When a neutral vacancy on the scandium sublattice in Ba2ScFeO6 (#225) (calculated in a cell of 40 atoms) is calculated with PBEsol+DMFT (remark: not the ground state), the maximum long-time d-shell magnetic moment in the paramagnetic phase is 2.789 Bohr magnetons and the largest instantaneous d-shell magnetic moment is 3.085 Bohr magnetons.

When the (100) surface of FeCoNi3 (I4mm) (3.7 Å film) is calculated with PBEsol+DMFT, the maximum long-time d-shell magnetic moment in the paramagnetic phase is 2.625 Bohr magnetons and the largest instantaneous d-shell magnetic moment is 2.824 Bohr magnetons.

We ran PBEsol+DMFT on MnNi3Se6 (#148) and found that its maximum long-time d-shell magnetic moment in the paramagnetic phase is 2.498 Bohr magnetons and its largest instantaneous d-shell magnetic moment is 2.950 Bohr magnetons.

We ran PBEsol+DMFT on a chromium dopant on a platinum site (next to 6 Te) in VPt3Se6Te2 (#164) (1 in every 9 substituted) and found that its maximum long-time d-shell magnetic moment in the paramagnetic phase is 3.133 Bohr magnetons and its largest instantaneous d-shell magnetic moment is 3.382 Bohr magnetons.

When RhSbSe4 (#12) is calculated with PBEsol+DMFT, the maximum long-time d-shell magnetic moment in the paramagnetic phase is 0.000 Bohr magnetons and the largest instantaneous d-shell magnetic moment is 1.201 Bohr magnetons.

When V substituting for Sn in CdSnPSb (I212121) (1 in 8) is calculated with PBEsol+DMFT, the maximum long-time d-shell magnetic moment in the paramagnetic phase is 1.904 Bohr magnetons and the largest instantaneous d-shell magnetic moment is 2.513 Bohr magnetons.

When the (110) surface of VCrFeSi (F-43m) (6.0 Å film) is calculated with PBEsol+DMFT, the maximum long-time d-shell magnetic moment in the paramagnetic phase is 2.557 Bohr magnetons and the largest instantaneous d-shell magnetic moment is 3.073 Bohr magnetons.

We ran PBEsol+DMFT on paramontroseite VO2 and found that its maximum long-time d-shell magnetic moment in the paramagnetic phase is 0.706 Bohr magnetons, its largest instantaneous d-shell magnetic moment is 1.587 Bohr magnetons and its QP mass enhancement is 2.102.

When a neutral nickel-on-copper antisite defect in Co3Ni3Cu (#176) (calculated in a cell of 28 atoms) is calculated with PBEsol+DMFT, the maximum long-time d-shell magnetic moment in the paramagnetic phase is 1.036 Bohr magnetons and the largest instantaneous d-shell magnetic moment is 1.669 Bohr magnetons.

We ran PBEsol+DMFT on a nickel dopant on an iron site in L12 FePd3 (#221) (dopant: Ni, 25%) and found that its maximum long-time d-shell magnetic moment in the paramagnetic phase is 2.994 Bohr magnetons and its largest instantaneous d-shell magnetic moment is 3.105 Bohr magnetons.

When a gallium dopant on a tin site in TiRhCoSn (#216) (1 in every 8 substituted) is calculated with PBEsol+DMFT (remark: not the ground state), the maximum long-time d-shell magnetic moment in the paramagnetic phase is 1.106 Bohr magnetons and the largest instantaneous d-shell magnetic moment is 1.607 Bohr magnetons.

When MgNbCo2 (P4/mmm) is calculated with PBEsol+DMFT, the maximum long-time d-shell magnetic moment in the paramagnetic phase is 0.333 Bohr magnetons, the largest instantaneous d-shell magnetic moment is 1.735 Bohr magnetons and the QP mass enhancement is 1.589.

When the neutral boron interstitial in CrNi3Te4 (#215) (calculated in a cell of 32 atoms) is calculated with PBEsol+DMFT, the maximum long-time d-shell magnetic moment in the paramagnetic phase is 0.575 Bohr magnetons and the largest instantaneous d-shell magnetic moment is 2.208 Bohr magnetons.

When W7Mo5 (#65) is calculated with PBEsol+DMFT, the maximum long-time d-shell magnetic moment in the paramagnetic phase is 0.032 Bohr magnetons and the largest instantaneous d-shell magnetic moment is 1.732 Bohr magnetons.

We ran PBEsol+DMFT on a neutral native palladium interstitial in MnPt4PdAs (#123) (calculated in a cell of 28 atoms) and found that its maximum long-time d-shell magnetic moment in the paramagnetic phase is 4.154 Bohr magnetons and its largest instantaneous d-shell magnetic moment is 4.229 Bohr magnetons.

When CaFePC (#129) is calculated with PBEsol+DMFT, the maximum long-time d-shell magnetic moment in the paramagnetic phase is 0.958 Bohr magnetons, the largest instantaneous d-shell magnetic moment is 1.919 Bohr magnetons and the QP mass enhancement is 2.114.

We ran PBEsol+DMFT on a 2D sheet of MnTa2F12 (#2) (2-layer-thick film) and found that its maximum long-time d-shell magnetic moment in the paramagnetic phase is 4.908 Bohr magnetons and its largest instantaneous d-shell magnetic moment is 4.918 Bohr magnetons.

We ran PBEsol+DMFT on Hf substituting for Ti in TiMnCu4In2 (P4/mmm) (1 in 4) and found that its maximum long-time d-shell magnetic moment in the paramagnetic phase is 3.584 Bohr magnetons and its largest instantaneous d-shell magnetic moment is 3.704 Bohr magnetons.

When an indium dopant on a titanium site in TiS2 (#141) (1 in every 8 substituted) is calculated with PBEsol+DMFT, the maximum long-time d-shell magnetic moment in the paramagnetic phase is 0.051 Bohr magnetons and the largest instantaneous d-shell magnetic moment is 1.443 Bohr magnetons.

When V5S8 (#12) is calculated with PBEsol+DMFT, the maximum long-time d-shell magnetic moment in the paramagnetic phase is 2.121 Bohr magnetons and the largest instantaneous d-shell magnetic moment is 2.498 Bohr magnetons.

When a lithium dopant on a nickel site in γ′-Ni3Al (#221) (1 in every 24 substituted) is calculated with PBEsol+DMFT, the maximum long-time d-shell magnetic moment in the paramagnetic phase is 0.187 Bohr magnetons and the largest instantaneous d-shell magnetic moment is 1.009 Bohr magnetons.

We ran PBEsol+DMFT on a chromium dopant on a tin site in L12 Pt3Sn (#221) (1 in every 8 substituted) and found that its maximum long-time d-shell magnetic moment in the paramagnetic phase is 4.189 Bohr magnetons and its largest instantaneous d-shell magnetic moment is 4.295 Bohr magnetons.

When a neutral Ni vacancy (next to 8 Ni and 4 Ta) in TaNi6In (P4/mmm) (32-atom cell) is calculated with PBEsol+DMFT, the maximum long-time d-shell magnetic moment in the paramagnetic phase is 0.051 Bohr magnetons and the largest instantaneous d-shell magnetic moment is 1.033 Bohr magnetons.

We ran PBEsol+DMFT on a (100)-oriented surface of Fe7Si (#139) (3.9 Å thick film) and found that its maximum long-time d-shell magnetic moment in the paramagnetic phase is 2.338 Bohr magnetons and its largest instantaneous d-shell magnetic moment is 2.643 Bohr magnetons.